Simulation summary

WNbAl6 [C2/m]; revPBE; electronic density of states near the Fermi level (within about 0.2 eV): 0.413 states/eV per atom
fluorite-type PtAl2 [Fm-3m]; RPBE; electronic density of states near the Fermi level (within about 0.2 eV): 0.402 states/eV per atom; average Fermi velocity: 9.857 10⁵ m/s
ZrMoC2 [P4/mmm]; LDA; electronic density of states near the Fermi level (within about 0.2 eV): 0.422 states/eV per atom; average Fermi velocity: 6.266 10⁵ m/s
PbSn [R-3m], CuPt-type before relaxation; PBEsol; electronic density of states near the Fermi level (within about 0.2 eV): 0.519 states/eV per atom; energy per atom referenced to the P4/mmm structure: -115.3 meV/atom